Simulation summary

We ran PBEsol on Ba₂OsP₂ (I4/mmm, No. 139) (at 1 GPa) and found that its volume is 28.4 Å³ per atom.
When Pd3ZnO6 (Cmmm) (-1% uniaxial strain along [010]) is calculated with PBEsol+DMFT, the largest lasting moment of a d shell in the paramagnet is 0.000 μB and the largest instantaneous moment of a d shell is 0.879 μB.
We ran LDA on MoMg6 (Fm-3m) and found that its Poisson's ratio (Hill average) is 0.306, its longitudinal speed of sound in a polycrystal is 5.786 km/s, its transverse speed of sound in a polycrystal is 3.058 km/s and its elastic Debye temperature is 367.8 K.
When Mg₂AgO₆Br (R3, No. 146) (in the unit cell of Mg₂AgO₆I) is calculated with EV93, the density of states within about 0.2 eV of the Fermi level is 0.923 states/eV per atom.
When LaSiO (R3̄m, No. 166) is calculated with HSE06, the onset of strong absorption (10 per μm) is 1.835 eV, the reflectance at 589 nm is 33.14 %, the refractive index at 589 nm is 3.628, the extinction coefficient at 589 nm is 0.536, the refractive index at 193 nm is 1.893 and the extinction coefficient at 193 nm is 1.588.
When VCu₃ (Fm3̄m, No. 225) is calculated with LDA (VWN), the calculated band gap is 0.00 eV.
We ran r2SCAN on Pd₅NiGe₄ (Pm, No. 6) and found that its density of states within about 0.2 eV of the Fermi level is 0.200 states/eV per atom.
When TiSeO (P3₁, No. 144) is calculated with PET-MAD-S 1.6 (machine-learned potential), the shear modulus (Hill average) is 10.19 GPa, the Young's modulus (Hill average) is 24.72 GPa, the elastic constant C11 is 25.87 GPa, the elastic constant C12 is 8.39 GPa, the elastic constant C13 is 5.92 GPa and the elastic constant C33 is 37.82 GPa.
We ran CHGNet 0.3.0 (machine-learned potential) on USSe (Pnma, No. 62) (+1.5% uniaxial deformation along [100]) and found that its volume is 21.7 Å³ per atom.
When CoPtPdNi₅ (P4/mmm, No. 123) (-0.5% uniaxial deformation along [110]) is calculated with SevenNet-l3i5 (machine-learned potential), the volume is 12.2 Å³ per atom.
We ran r2SCAN on ordered Sn₀.₅Si₀.₅Sb₀.₂₅P₀.₂₅As₀.₅ (C2, No. 5) and found that its formation energy is 0.13 eV per atom.
When Mn₂Ga₂Si (P3̄m1, No. 164) (under biaxial strain of -3% in the (0001) plane, other dimensions fixed) is calculated with PBEsol, the magnetic moment is 0.63 μB per atom.
When ZrMoSn2S8 (C2/m) (-2.4% uniaxial strain along [100]) is calculated with PBEsol, the density of states within about 0.4 eV of the Fermi level is 0.444 states/eV per atom, the energy relative to the unstrained cell is 2.859 meV/atom and the uniaxial stress, positive in tension is -1.563 GPa.
We ran r2SCAN on LiBaTeF (P4/nmm) and found that its volume is 24.7 Å³ per atom.
When ordered TaWS₃.₅Te₀.₅ (P3m1, No. 156) is calculated with LDA, the density of states within about 0.4 eV of the Fermi level is 0.360 states/eV per atom.
We ran PBEsol on Al₂CS (I4̄2d, No. 122) and found that its bulk modulus is 117 GPa.
When ordered Zr₀.₇₅Ti₀.₂₅Sb (P6̄m2, No. 187) (ordered, space group P6̄m2, 0% unlike pairs) is calculated with r2SCAN, the density is 6.949 g/cm³, the mean distance to the nearest neighbour is 2.857 Å, the lattice constant a is 4.083 Å and the lattice constant c is 26.77 Å.
When HfZr₃Ti₃Al (P3m1, No. 156) is calculated with PBEsol, the formation energy is -0.06 eV per atom.
When YCo2Ge2 (I4/mmm) is calculated with PET-OMat-S (machine-learned potential), the volume is 15.9 Å³ per atom.
When CoNi₂InSb (P6̄m2, No. 187) (-1.5% uniaxial deformation along [11̄00]) is calculated with MACE-MPA-0 (machine-learned potential), the volume is 15.5 Å³ per atom.
We ran SevenNet-l3i5 (machine-learned potential) on ordered Cd₀.₂Zn₀.₈Se₀.₂Te₀.₈ (Cm, No. 8) (shear strain of +2.4% between the [0001] and [11̄00] directions) and found that its energy relative to the unstrained cell is 0.821 meV/atom and its shear stress is 0.369 GPa.
We ran r2SCAN on C₃H₅NS₂ (P1̄, No. 2) (at 4.5 GPa) and found that its electron effective mass is 1.93 electron masses.
When Rh₃Ni₅ (I4̄m2, No. 119) is calculated with r2SCAN, the magnetic moment is 0.90 μB per atom.
We ran RPA@r2SCAN on Sr₂HgSn (P4/mmm, No. 123) (ordered, space group P4/mmm, 67% unlike pairs) and found that its energy relative to the Fm-3m order is 70.17 meV/atom.
We ran r2SCAN on Ta₃FeCo₇Sn (R3m, No. 160) and found that its density of states within about 0.4 eV of the Fermi level is 1.059 states/eV per atom, its spin polarisation near the Fermi level is -19.88 % and its largest spin moment on one atom is 2.295 μB.
When YGe₂ (I4₁/amd, No. 141) (-1% biaxial strain parallel to (001)) is calculated with HSE06, the calculated band gap is 0.00 eV. As measured, unstrained YGe2 (Cc (tetragonal), I41/amd) has a band gap of 0 eV (a metal, no gap).
When ordered Cd₀.₆Zn₀.₄Se₀.₆Te₀.₄ (Cm, No. 8) is calculated with PET-OMat-S (machine-learned potential), the bulk modulus is 43 GPa.
We ran HSE06+D3(BJ) on C₅F₂BrI₂N (P2₁/c, No. 14) (in the unit cell of C₅H₂BrI₂N) and found that its calculated band gap is 3.54 eV.
We ran HISS on Fe₃B (I4̄2m, No. 121) (-3.6% biaxial strain parallel to (100)) and found that its calculated band gap is 0.00 eV.
When CaRhPtSi₂ (I4̄m2, No. 119) is calculated with SevenNet-l3i5 (machine-learned potential) (remark: without LO-TO splitting), the highest zone-center phonon is 367 cm⁻¹.
We ran r2SCAN on Ga₂Al₄P₅As (P3m1, No. 156) (-4.5% biaxial strain parallel to (0001)) and found that its onset of strong absorption (10 per μm) is 3.522 eV, its reflectance at 589 nm is 26.92 %, its refractive index at 589 nm is 3.157, its extinction coefficient at 589 nm is 0.000, its refractive index at 193 nm is 1.823 and its extinction coefficient at 193 nm is 2.991.
When MgHg2S3 (Cc) (+2.4% uniaxial strain along [010]) is calculated with PBEsol+D3(BJ), the volume is 24.0 Å³ per atom.